Simulation summary

formula; space group; system; method; remark; result
the gas-phase dissociation SnF4(py)⁻ → SnF4⁻ + pyridine; -; py: pyridine; ωB97M-V//ωB97X-D3(BJ); not checked against measurements; energy of dissociation at 0 K 0.26 eV
wurtzite-type GaN with scandium on 16.7% of the cation sites, segregated to every second (0001) plane; -; Ga40Sc8N48 supercell, cell relaxed to zero stress, no domain walls; HSE; not checked against measurements; "e33 1.05 C/m²; e31 -0.43 C/m²; e15 -0.29 C/m²; effective e31 of a clamped film -0.79 C/m²"
gaseous W(CO)3(PH3)⁻; -; doublet, anion of: tricarbonyl(phosphine)tungsten; ωB97X-D3(BJ); -; "Hirshfeld partial charge on tungsten -0.14 e; lowest sum of C and O Hirshfeld charges within one carbonyl ligand -0.29 e; maximum Hirshfeld partial charge among the CO ligands -0.26 e; q_Hirshfeld(PH3) -0.01 e; spin population (Hirshfeld) of the tungsten atom 0.64; minimum Hirshfeld spin population on a single CO ligand -0.01"
single Rh adatom at a densely packed step edge of Ir(100); -; -; transition-state theory on RPBE with r²SCAN+rVV10's prefactor; "the same calculation in r2SCAN+rVV10 missed its lab check on barriers; the prefactor is assumed, and may be tenfold off"; "interlayer mass-transport rate per path, exchange mechanism, downward, at 25 °C 1.4e-12 s⁻¹; interlayer mass-transport rate per path, exchange mechanism, downward, at 100 °C 1.1e-07 s⁻¹; interlayer mass-transport rate per path, exchange mechanism, downward, at 250 °C 0.040 s⁻¹; interlayer mass-transport rate per path, exchange mechanism, downward, at 400 °C 49 s⁻¹"
clean Ru(0001) surface; -; full inhibitor layer of trichloro(propyl)silane (bound by Si(nPr)Cl3 → SiC3H7Cl* + 2 Cl*), lateral cell area 1.57 nm², 1.3 molecules per square nanometre; RPBE//r²SCAN+rVV10; "r2SCAN+rVV10 missed its lab check on layers' densities and losses; the first product reacted further"; "average reaction energy per molecule -1.59 eV; ΔE_rxn for re-adsorbing the most weakly bound molecule -1.55 eV"
a single Au adatom on Au(111) under 1.5% of biaxial compression; -; -; r²SCAN+rVV10; -; "shortest distance to an Au atom at the transition state of the lowest-barrier hop 2.64 Å; vertical distance above the clean surface's outermost atom at the saddle of the minimum-barrier hop 2.03 Å; QTAIM (Bader) charge at the saddle point of the lowest-barrier hop -0.08 e; adatom spin moment magnitude (Hirshfeld) at the lowest-barrier hopping saddle point 0.00 μB"
amorphous In-Ga-Zn oxide (In:Ga:Zn = 1:4:1); -; "Ga atom (bonded to 4 O; 2.78 Å from the defect) at an O vacancy (charge 0; the missing O was bonded to 1 In and 1 Ga; nearest metals Ga at 1.6 Å, In at 1.7 Å, Ga at 2.8 Å, Zn at 3.0 Å and Ga at 3.7 Å)"; LAK on r²SCAN geometries; "such values missed their lab check; a learned potential made the glass"; nuclear quadrupole coupling constant C_Q of ⁷¹Ga -15.3 MHz
the gas-phase ion-pair formation e⁻ + AlMe(NCO) → AlMe⁺ + NCO⁻ + e⁻; -; -; B2GP-PLYP-D3(BJ)//ωB97X-D3(BJ); not checked against measurements; 0 K thermochemical threshold energy 8.00 eV
gas-phase ion-pair formation e⁻ + Ga(OiPr) → Ga⁺ + OiPr⁻ + e⁻; -; -; B2GP-PLYP-D3(BJ)//ωB97X-D3(BJ); not checked against measurements; 0 K thermochemical threshold energy 8.42 eV
gas-phase dissociation AlMe(NHMe)⁺ → Al(NHMe) + CH3⁺; -; -; ωB97M-V//ωB97X-D3(BJ); not checked against measurements; energy of dissociation at 0 K 5.14 eV
[AgCl(H2O)2] species in an aqueous medium; -; distorted T-shaped, singlet; B3LYP-D4/C-PCM with no outer waters; -; "internuclear distance between the most positively charged H and the O bonded to it 0.971 Å; zero-point energy (ZPE) 124.3 kJ/mol; number of atoms coordinated to Ag 3"
substitutional P on the Ni site at the Σ5(310)[001] symmetric tilt grain boundary of CsCl-type NiAl; -; segregant areal density 1.29 nm^-2; r²SCAN + Landauer transport; "this method missed its lab check on pure metals' clean boundaries; may not be converged"; "segregation-induced change in GB specific resistance 0.177 fΩ m²; area-specific resistance 0.752 fΩ m²; average electron reflection coefficient 42.9 %; conductance per area from the Landauer formula 0.5711 ×10¹⁵ S/m²"
Ga diffusion along the Σ9 (221)[1-10] STGB in fcc Al; -; -; RPBE; the same calculation in r2SCAN missed its lab check; "energy of substitutional Ga relative to the lowest-energy Ga configuration there 0.00 eV; substitutional gallium–aluminum vacancy pair energy relative to the most stable gallium state there 0.42 eV; ΔE_int for Ga (interstitial or interstitialcy, relative to the most stable Ga state there) 0.48 eV"
an isolated pair of neutral Al and Y atoms; -; lowest electronic state found, relative to the separate atoms; scalar-relativistic Hartree-Fock; not checked against measurements; "two-body interaction energy at 0.2 Å separation 9543.7 eV; two-body interaction energy at 0.25 Å separation 5905.9 eV; two-body interaction energy at 0.3 Å separation 3847.0 eV; two-body interaction energy at 0.35 Å separation 2638.2 eV; two-body interaction energy at 0.4 Å separation 1894.3 eV; two-body interaction energy at 0.45 Å separation 1405.5 eV"
N at the Ir(111)/TiN(111) coincidence interface with Ti-terminated TiN; -; interfacial solute density of one atom per 1.02 nm², 16:13 surface cells in coincidence at 13.9°, TiN side strained by 0.8% and 0.8%; r²SCAN; "this method missed its lab check; an idealized interface, with no sites tried inside the TiN; the conductor would break within itself first"; "Rice-Wang strengthening energy per solute atom (positive = strengthening, negative = embrittling), solute remaining on the Ir surface -0.52 eV; segregation-induced change in ideal work of fracture per unit area, solute ending up on the Ir fracture surface -0.08 J/m²"
regular O atom near the interface of amorphous Al2O3 on β-Ga2O3(-201); -; 3.4 Å into the amorphous Al2O3 from interface 2, total charge +1, reaction: O-H → H on another O, sought towards the channel's middle; r²SCAN + transition-state theory with a kT/h prefactor; "one path at one site in one model; the products have a lower arrangement; not checked against measurements"; "log10 of the reverse-reaction rate per second with zero-point vibrational energy correction, 125 °C 10.9; log10 of the reverse-reaction rate per second with zero-point vibrational energy correction, 400 °C 11.9"
bare anatase TiO2(101); -; "surface O atom (bonded to 3 Ti; 2.4 Å below the surface's top heavy atom; one of 6 alike)"; r²SCAN ΔSCF on r²SCAN+rVV10 geometries; -; "E_B(O 1s) (E_vac = 0, calibrated to one experimental line) 536.18 eV; O 1s BE shift from the substrate signal 0.60 eV; initial-state O 1s chemical shift referenced to the substrate signal 0.36 eV; final-state component of the O 1s CLS (referenced to the substrate line) 0.24 eV"
surface-bound NO on silicon-terminated TaSi2(10-12); -; -; rev-vdW-DF2; the surface itself rearranges; "closest N(ads)–Si(surf) contact 1.79 Å; closest N(ads)–Ta(surf) contact 2.10 Å; closest O(ads)–Ta(surf) contact 2.00 Å; d(N–O) in the adsorbate 1.42 Å"
two-atom system of uncharged Li and Ge in free space; -; lowest-lying state found, unrestricted orbitals; scalar-relativistic r²SCAN; -; "expectation value of the S² operator with the atoms 0.07 Å apart 0.76; expectation value of the S² operator with the atoms 0.1 Å apart 0.76; expectation value of the S² operator with the atoms 0.125 Å apart 0.76; expectation value of the S² operator with the atoms 0.15 Å apart 0.76; expectation value of the S² operator with the atoms 0.2 Å apart 0.76; expectation value of the S² operator with the atoms 0.25 Å apart 0.76"
CH3OH* → CH3* + OH* on the N-terminated ε-TaN(10-11) surface; -; -; r²SCAN+rVV10//rev-vdW-DF2; not checked against measurements; energy change of the surface reaction, each species adsorbed on its own -2.34 eV
clean Mo(110) surface; -; C atom (bonded to 3 H and C) of intact adsorbed Si(nPr)Cl3, surface coverage 0.89 nm⁻²; PBEsol ΔSCF on r²SCAN+rVV10 geometries; "not checked against measurements; at best metastable, as a reacted form is lower"; core-level C 1s binding-energy shift (relative to C bonded to 3 H and C in gaseous Si(nPr)Cl3, after adding the adsorbate-free surface's work function) -1.31 eV
bilayer of α-In2Se3 (fourfold side down) on α-In2Se3 (fourfold side up) with its upper layer shifted 1/6 of the cell's long diagonal from AcBbA AbBcA stacking; -; at +4% biaxial strain, sites lettered from the bottom, anions in capitals, AcBbA BcCaB is at 1/3; r²SCAN+rVV10; not checked against measurements; "E − E(AcBbA BcCaB) 67.81 meV per unit cell; distance from the top atomic plane of the lower layer to the bottom atomic plane of the upper layer 3.380 Å; change in electrostatic potential from the bottom vacuum to the top vacuum 1.4 mV"
amorphous ternary oxide containing indium and zinc in a mole ratio of 1 to 1; -; O atom (bonded to 1 In and 3 Zn at 1.92 to 2.16 Å), sample 1, generated by quenching, no defect introduced; r²SCAN; "such values missed their lab check; a learned potential made the glass"; "¹⁷O quadrupolar coupling constant C_Q 2.36 MHz; η_Q 0.46"
SiCl2N(CH3)2 adsorption on Ru/Si-terminated CsCl-type RuSi(110); -; -; rev-vdW-DF2; this method missed its lab check; formation energy referenced to gas-phase CH4, NH3, SiH4, HCl and H2 -1.97 eV
the aqueous cleavage of the Si-O bond of Si(OH)3-OSi(OH)3 (a cluster model of SiO2) by water; -; no further explicit waters, etchant at 1 mol/L, associative path; ωB97M-V/SMD//B3LYP-D4; this method missed its lab check; "Gibbs free energy of association of the separated reactants into the reactant complex at 25 °C 2.9 kJ/mol; first transition-state free energy referenced to the reactants at infinite separation (silicon–oxygen bond formation, 25 °C) 95.9 kJ/mol; relative Gibbs energy of the intermediate adduct (25 °C, separated reactants taken as zero) 91.1 kJ/mol; G_rel of transition state 2 (H transfer and Si–O bond rupture, 25 °C, zero at the isolated reactants) 135.2 kJ/mol; relative free energy of the product complex (PC) at 25 °C, with the sum of the isolated reactants set to zero 25.1 kJ/mol"
gas-phase dissociation Hf(NMe2)3(OH)⁺ → Hf(NMe2)3⁺ + OH; -; -; ωB97M-V//ωB97X-D3(BJ); not checked against measurements; energy of dissociation at 0 K 3.99 eV
monoclinic hafnia; -; N_i–H_i, charge state +2; r²SCAN; such values missed their lab check; "defect-induced change in the 1s binding energy of one oxygen atom 1.6 Å from the center of the defect (initial-state model, relative to the perfect crystal) 3.12 eV; defect-induced change in the 1s binding energy of one oxygen atom 1.7 Å from the center of the defect (initial-state model, relative to the perfect crystal) 3.09 eV; initial-state O 1s core-level binding-energy shift relative to the perfect crystal (single atom 2.2 Å from the defect center, lower value of the 2 inequivalent sites at that distance) 0.32 eV; O 1s BE shift vs. defect-free bulk in the initial-state approximation (single atom 2.2 Å from the defect centre, higher-valued of 2 environments at this distance) 0.46 eV; defect-induced change in the 1s binding energy of one oxygen atom 2.5 Å from the center of the defect (initial-state model, relative to the perfect crystal) 0.52 eV; initial-state O 1s core-level binding-energy shift relative to the perfect crystal (single atom 2.9 Å from the defect center, lower value of the 2 inequivalent sites at that distance) 0.26 eV"
low-density amorphous InGaZnO4 (4.75 g/cm³); -; "Ga atom (neighbours O at 1.81, 1.83, 1.86 and 1.94 Å; nearest metal Zn at 2.90 Å; 2.38 Å from the defect) at interstitial H (charge +1; as a hydroxyl; nearest metals Ga at 2.4 Å, Ga at 2.6 Å, Zn at 2.7 Å, Zn at 2.9 Å and In at 3.2 Å)"; HSE06 on r²SCAN geometries; "such values missed their lab check; a learned potential made the glass"; "nuclear quadrupole coupling constant C_Q of ⁷¹Ga 21.5 MHz; η_Q 0.22"
rutile germania; P42/mnm; N_O defect, charge 0, spin 1/2, about C2v symmetry, nucleus: O with 3 Ge at 1.88 to 1.90 Å, 2.47 Å from the atom with the most spin; DD-PBE0 on HSE06 geometries; -; "isotropic hyperfine interaction with the oxygen-17 nucleus 5.47 MHz; anisotropic part b of the ¹⁷O hyperfine interaction (A∥ = a_iso + 2b) -1.23 MHz; ¹⁷O nuclear quadrupole coupling e²Qq/h 7.62 MHz; Voronoi atomic spin population ρ 0.001 electrons"
Si(111), with one H on each top Si atom; -; etch step (*Si)GeH3 + HF(g) + H2O(g) → *SiH + GeH3F(g) + H2O(g) (HF breaking the last Ge-Si back bond, with H2O as the proton's relay), 1.15 nm² cell; HSE06-D3(BJ)//r²SCAN+rVV10 with a CCSD(T) cluster correction; "r2SCAN+rVV10 missed its lab check on barriers; the saddle covers only part of the step"; "reaction barrier measured from the adsorbed initial state 2.19 eV; transition-state energy minus the sum of the isolated reactant energies 1.60 eV; activation energy of the reverse reaction starting from the adsorbed products 2.01 eV"
gaseous trimethoxo(pentamethylcyclopentadienyl)titanium (Ti(C5Me5)(OMe)3); -; "C atom (bonded to 3 H and O; one of 3 alike), isolated molecule"; RPBE ΔSCF on r²SCAN+rVV10 geometries; -; "E_B(C 1s) (E_vac = 0, calibrated to one experimental line) 291.34 eV; carbon 1s core-electron binding energy shift (ΔCEBE) from C bonded to 4 H in gaseous CH4 0.50 eV"
reaction Cu(acac)2* → Cu(acac)* + acac* on Al-terminated θ-CuAl2(001) precovered with 5.5 C2H5 per nm²; -; 1.83 nm² cell, acac: acetylacetonate; harmonic transition-state theory on rev-vdW-DF2; "this method missed its lab check on clean surfaces' barriers; the surface itself rearranges; it may split as it lands; the layer rearranges into a higher form than its reference, and a lower one may exist; getting through the layer probably has a higher barrier; may be too fast, as any rise to the separated fragments isn't counted"; "log10 k_fwd (s⁻¹) at 200 °C 9.5; log10 k_fwd (s⁻¹) at 300 °C 9.5; log10 k_fwd (s⁻¹) at 400 °C 9.5"